Calculated properties

With r²SCAN, we obtain for RaIrPtSe5O (P1) an average distance from Se to its 2 nearest neighbors of 2.481 Å.
With rev-vdW-DF2, we obtain for a HfCu<sub>4</sub>Zn<sub>4</sub>(1 0 0) slab (No. 139) (8.4-Å-thick slab) (remark: doubtful: it includes the strain energy of another functional's geometry) a surface energy σ of 1.57 J/m².
Calculations on an YBiSe(1 0 0) slab (No. 129) (6.3-Å-thick slab) with PBEsol (remark: doubtful) yield a density of states within about 0.2 eV of the Fermi energy of 0.746 states/eV per atom.
With r²SCAN, we obtain for Sc3Pd2 (P4/mbm) a cell parameter a of 7.317 Å, a c of 3.714 Å, a D<sub>calc</sub> of 5.808 g/cm3, a mean distance to the closest neighbouring atom of 2.797 Å and a min. internuclear distance of 2.787 Å.
With MACE-MPA-0 (machine-learned potential), we obtain for a neutral As vacancy in K2LiAs (Cmcm) (32-atom cell, from the pure elements) a defect formation enthalpy ΔH<sub>f</sub> of 2.65 eV.
With r²SCAN, we obtain for RuRh4 (R-3m) a formation energy from the elements of 0.01 eV atom⁻¹.
Calculations on a K<sub>2</sub>TlBr<sub>3</sub>(0 0 1) slab (No. 71) (13.9-Å-thick slab) with LAK yield an ionization potential of 5.32 eV.
With r²SCAN, we obtain for Ru<sub>4</sub>Ir<sub>4</sub>Co (No. 139) a cell parameter a of 8.029 Å and a c of 3.765 Å.
Calculations on Sb<sub>6</sub>Se<sub>4</sub>Te<sub>5</sub> (No. 12) with MACE-MPA-0+D3(BJ) (machine-learned potential) yield a compression modulus of 32 GPa.
Calculations on a MoPt<sub>3</sub>(1 1 0) slab (No. 47) (9.0-Å-thick slab) with PBEsol yield a surface energy σ of 2.09 J/m².
Calculations on a LaPtAuAl<sub>5</sub>(0 1 0) slab (No. 44) (10.9-Å-thick slab) with r²SCAN yield a surface energy σ of 1.36 J/m².
Calculations on Cu incorporated on the Mn sublattice in B2 MnPd (No. 221) (1 in every 16 substituted) with LDA (remark: doubtful: it includes the strain energy of another functional's geometry) yield a substitutional energy of -0.80 eV.
Calculations on Se substituting for S in chalcopyrite CuGaS2 (I-42d) (1 in 16) with SevenNet-0 (machine-learned potential) yield a substitutional energy of 0.25 eV.
Calculations on a Zr<sub>6</sub>AlO(11-20) slab (No. 148) (8.4-Å-thick slab) with HISS yield a density of states within about 0.2 eV of the Fermi energy of 0.738 states/eV per atom.
Calculations on Zr<sub>6</sub>MoRh (No. 139) with PET-OMAD-S (machine-learned potential) yield a VRH shear modulus G of 36.65 GPa, a VRH Young's modulus of 98.24 GPa, a single-crystal elastic constant C11 of 153.0 GPa, a single-crystal elastic constant C12 of 105.0 GPa, a single-crystal elastic constant C13 of 75.56 GPa and a single-crystal elastic constant C33 of 122.8 GPa.
Calculations on Cr substituting for Zn in Ti2ZnN (P63/mmc) (1 in 8) with HSE06 yield a substitutional energy of 0.98 eV.
Calculations on a neutral S-site vacancy (site 2 of 2) in ZrPt<sub>2</sub>S<sub>2</sub>Te<sub>4</sub> (No. 156) (cell size N<sub>atoms</sub> = 36) with rev-vdW-DF2 yield a density of states within about 0.4 eV of the Fermi energy of 0.392 states/eV per atom.
With r²SCAN, we obtain for a neutral Mo-on-Ta antisite defect (site 2 of 3) in Hf<sub>2</sub>Ta<sub>3</sub>Mo<sub>3</sub>C<sub>8</sub> (No. 1) (cell size N<sub>atoms</sub> = 32) a mean outward relaxation of the nearest neighbours around the defect of 0.011 Å.
With PBEsol, we obtain for a neutral Ni-on-Si antisite defect (9-fold site) in MoNi<sub>2</sub>Si<sub>3</sub> (No. 26) (24-atom supercell, referenced to the pure elements) a defect formation enthalpy ΔH<sub>f</sub> of 2.54 eV.
Calculations on the (100) surface of KGeNO (Pca21) (11.5 Å film) with PET-OMat-S (machine-learned potential) yield a surface energy σ of 0.76 J/m².
With HSE06, we obtain for Bi<sub>4</sub>As<sub>3</sub> (No. 166) a density of states within about 0.4 eV of the Fermi energy of 0.460 states/eV per atom.
Calculations on N incorporated on the O sublattice (site 4 of 4) in MgZn<sub>3</sub>O<sub>4</sub> (No. 6) (N doping level: 6.25%) with PBEsol yield a cell parameter a of 5.179 Å, a unit-cell parameter b of 3.263 Å, a c of 5.618 Å, a doped-site bond distance d<sub>avg</sub>, averaged over the 4 nearest neighbours of 1.962 Å and a relative change in volume per atom of 0.099 %.
Calculations on TiSe5 (Cmcm) with r²SCAN+D3(BJ) yield a formation energy from the elements of -0.64 eV atom⁻¹.
Calculations on a CrMn<sub>2</sub>Ni(1 1 0) slab (No. 123) (6.1-Å-thick slab) with r²SCAN (remark: doubtful) yield a density of states within about 0.2 eV of the Fermi energy of 0.552 states/eV per atom, a spin polarization ratio near the Fermi energy of -33.16 % and a highest spin moment of any atom of 3.574 Bohr magnetons.